* CrS (chromous sulfide) [P63/mmc, no. 194]: r2SCAN meta-GGA density of states within about 0.2 eV of the Fermi level 0.911 states/eV per atom, mean Fermi velocity 2.759 10⁵ m/s, largest spin moment on one atom 3.217 μB, orbital moment of the most magnetic element -0.019 μB; vs measured: CrS (monoclinic, C2/c): ordered moment = 3.4 μB (for Cr, neutron diffraction)